DFT results

transition-state theory on HSE06-D3(BJ)//r2SCAN+rVV10 run on (-111) facet of monoclinic HfO2 bearing 2.3 terminal and 2.3 bridging hydroxyl (OH) groups per square nanometer, reaction O-[C3H9Si]* + MoO2Cl2 → O-MoOCl2(O[C3H9Si])* at a full inhibitor layer of (dimethylamino)trimethylsilane (bound by SiMe3(NMe2) + H* → SiC3H9* + C2H7N; 3.1 per nm²), less one molecule per cell,, surface cell area 1.31 nm², p = 10 Pa (remark: not checked against measurements; a higher saddle may lie on the way; the product can fall back, so it assumes a further step that takes 1 s; the reference layer relaxed to a lower form; with estimated vibrations) finished: log10 of the site-normalized net reaction rate in s⁻¹ at 250 °C, with competing channels neglected = -0.5, log10 of the site-normalized net reaction rate in s⁻¹ at 400 °C, with competing channels neglected = -0.4, log10 of the site-normalized net reaction rate in s⁻¹ at 550 °C, with competing channels neglected = -1.3
transition-state theory on rev-vdW-DF2//r2SCAN+rVV10 run on amorphous SiO2 with 4.1 OH per 100 Å² of surface, reaction O-H* + MoO2Cl2 → O-MoO2Cl* + HCl at a full inhibitor layer of phenylphosphonic acid (bound by PhPO3H2 + OH* → PC6H6O3* + H2O; 3.4 per nm²), surface cell area 1.45 nm², p = 10 Pa (remark: not checked against measurements; a higher saddle may lie on the way; a surface atom is drawn up, over an unknown barrier; an unconfirmed saddle; one patch of a glass that a learned potential made; the slab has a lower form; with estimated vibrations) finished: log10 of the site-normalized net reaction rate in s⁻¹ at 250 °C, with competing channels neglected = -16.1, log10 of the site-normalized net reaction rate in s⁻¹ at 400 °C, with competing channels neglected = -12.7, log10 of the site-normalized net reaction rate in s⁻¹ at 550 °C, with competing channels neglected = -10.5
transition-state theory on optB88-vdW//r2SCAN+rVV10 run on bare Ru(0001) slab, reaction [C2H5S]* + Ru(tmm)(CO)3 → [C2H5S]Ru(tmm)(CO)2* + CO (Ru(tmm)(CO)3 = tricarbonyl(trimethylenemethane)ruthenium) at a full inhibitor layer of diethyl disulfide (bound by Et2S2 → 2 C2H5S*; 2.5 per nm²), surface cell area 1.57 nm², p = 10 Pa (remark: not checked against measurements; from a constrained structure, not a true saddle; the final products' energy is unknown; with estimated vibrations) finished: log10 of the site-normalized net reaction rate in s⁻¹ at 150 °C, with competing channels neglected = -32.6, log10 of the site-normalized net reaction rate in s⁻¹ at 250 °C, with competing channels neglected = -26.6, log10 of the site-normalized net reaction rate in s⁻¹ at 350 °C, with competing channels neglected = -22.5
transition-state theory on optB88-vdW//r2SCAN+rVV10 run on TiN(111) + 1 ML O (next-layer N sites) + 1/3 ML H (on O), reaction O-H* + Ru(acac)2(CO)2 → O-Ru(acac)(CO)2* + Hacac (Ru(acac)2(CO)2 = bis(acetylacetonato)dicarbonylruthenium), surface cell area 1.62 nm², p = 10 Pa (remark: r2SCAN+rVV10 missed its lab check on sticking probabilities; from a constrained structure, not a true saddle; its electronic state is in doubt; with estimated vibrations) finished: log10 of the site-normalized net reaction rate in s⁻¹ at 150 °C, with competing channels neglected = -2.6, log10 of the site-normalized net reaction rate in s⁻¹ at 250 °C, with competing channels neglected = -3.4, log10 of the site-normalized net reaction rate in s⁻¹ at 350 °C, with competing channels neglected = -3.9, log10 of the site-normalized net reaction rate in s⁻¹ at 450 °C, with competing channels neglected = -4.2
transition-state theory on rev-vdW-DF2//r2SCAN+rVV10 run on amorphous Al2O3 with 7.2 OH per nm², reaction [C8H17O3P]H* + MoCl5 → [C8H17O3P]MoCl4* + HCl at a full inhibitor layer of octylphosphonic acid (bound by OctPO3H2 → OctPO3H2*; 4.5 per nm²), less one molecule per cell,, 1.11 nm² cell, gas at 10 Pa (remark: not checked against measurements; a chelated product may be lower; from a constrained structure, not a true saddle; one patch of a glass that a learned potential made; the products lie above the transition state; the reference layer relaxed to a lower form; the separated products may be too high; the slab has a lower form; with estimated vibrations) finished: log10 of the site-normalized net reaction rate in s⁻¹ at 250 °C, with competing channels neglected = 2.6, log10 of the site-normalized net reaction rate in s⁻¹ at 400 °C, with competing channels neglected = 1.5, log10 of the site-normalized net reaction rate in s⁻¹ at 550 °C, with competing channels neglected = 0.8
transition-state theory on rev-vdW-DF2//r2SCAN+rVV10 run on bare W(110) slab, reaction C7H18NO2Si* → C3H8N* + C4H10O2Si* at a full inhibitor layer of (3-aminopropyl)triethoxysilane (bound by APTES → SiC7H18NO2* + C2H5O*; 1.3 per nm²), surface cell area 1.48 nm² (remark: r2SCAN+rVV10 missed its lab check on layers' densities and losses; faster ways of decomposing weren't searched; the product can fall back, so it assumes a further step that takes 1 s; the products may lie far above their lowest places; with estimated vibrations) finished: log10 of the site-normalized net reaction rate in s⁻¹ at 150 °C, with competing channels neglected = -0.6, log10 of the site-normalized net reaction rate in s⁻¹ at 250 °C, with competing channels neglected = -0.6, log10 of the site-normalized net reaction rate in s⁻¹ at 350 °C, with competing channels neglected = -0.5, log10 of the site-normalized net reaction rate in s⁻¹ at 450 °C, with competing channels neglected = -0.5
transition-state theory on r2SCAN+rVV10 run on β-Si3N4(0001) with 6.0 OH and 6.0 NH per nm², carrying the product of O-H* + Ru(PhEt)(Et-chd) → O-Ru(PhEt)(Et-chd·H)*, reaction Ru(PhEt)(Et-chd·H)* + H2 → Ru(Et-chd·H)(H2)* + PhEt (with further changes of bonds), surface cell area 1.50 nm², p = 10 Pa (remark: not checked against measurements; a lower path may exist; from a constrained structure, not a true saddle; other bonds change too; the ligand could probably leave far faster unaided; the slab has a lower form; with estimated vibrations) finished: log10 of the site-normalized net reaction rate in s⁻¹ at 150 °C, with competing channels neglected = -10.1, log10 of the site-normalized net reaction rate in s⁻¹ at 250 °C, with competing channels neglected = -7.6, log10 of the site-normalized net reaction rate in s⁻¹ at 350 °C, with competing channels neglected = -5.9, log10 of the site-normalized net reaction rate in s⁻¹ at 450 °C, with competing channels neglected = -4.7
transition-state theory on rev-vdW-DF2//r2SCAN+rVV10 run on amorphous MoO3 with 4.1 OH/nm² (model of the native oxide on Mo), reaction O-H* + Mo(C6H6)2 → O-Mo(C6H6)(C6H6·H)*, surface cell area 1.46 nm², p = 10 Pa (remark: this method missed its lab check on sticking probabilities; a higher saddle may lie on the way; a lower path may exist; a structure isn't fully relaxed; an unconfirmed saddle; an upper limit; one patch of a glass that a learned potential made; the product can fall back, so it assumes a further step that takes 1 s; with estimated vibrations) finished: log10 of the site-normalized net reaction rate in s⁻¹ at 150 °C, with competing channels neglected = -3.4, log10 of the site-normalized net reaction rate in s⁻¹ at 250 °C, with competing channels neglected = -2.6, log10 of the site-normalized net reaction rate in s⁻¹ at 350 °C, with competing channels neglected = -2.0, log10 of the site-normalized net reaction rate in s⁻¹ at 450 °C, with competing channels neglected = -2.2